Crystal	Symmetry	Functional	Screening wavenumber [Å⁻¹]
Zn₂CaSe₃	Cc	a fit to the RPA's screening (on r2SCAN's bands)	1.18